According to r2SCAN, Li2SiH6 [P42/mnm] has an E_f of -0.17 eV/atom. At the the Wannier-Mott model (on r²SCAN's masses and permittivity) level, Cu3 Sb4 Sc3 [I-43d] shows a calculated exciton binding energy Eb accounted for in the optical band gap of 0.01 eV. At the r²SCAN+U level, manganese monoxide (MnO) [R3m] shows a highest magnetic moment on any atom of 4.01 Bohr magnetons, a net magnetization of 0.00 T and a min(E_non-FM) − EFM of -150.2 meV per magnetic atom. Measurements on MnO (Fm-3m) find an ordered moment of 4.79 μB (for Mn). At the r²SCAN+rVV10 level, Mn6P2Se3 [R3m] shows a stabilisation energy of non-collinear magnetic order with respect to the lowest-energy collinear order of 0.0 meV per magnetic atom, a non-collinear energy gain ΔE at fixed cell and atomic positions of 0.0 meV per magnetic atom, a noncoplanar energy gain ΔE vs. the lowest collinear or coplanar spin arrangement of 0.0 meV per magnetic atom, an energy gain ΔE of the lowest spin order identified, collinear or noncollinear, vs. the candidate's own order of 0.0 meV per magnetic atom, a net magnetic moment per magnetic atom with unconstrained spin directions of 0.00 Bohr magnetons and a magnetisation μ₀M with spins free to rotate of 0.00 T. According to r²SCAN+D4, H5 I1 O3 [C2] has a V/N of 13.5 Å³/atom. According to r2SCAN, CaMnCoSi2 [P4/nmm] has a V/N of 15.9 Å³/atom. At the HSE06 level, Fe3 Ge1 O12 Sm4 [R-3] (remark: 4f levels left out) shows a calculated band gap of 0.00 eV. According to r2SCAN, Co2 H7 Mg2 O8 [P1] has a calculated direct band gap of 1.26 eV.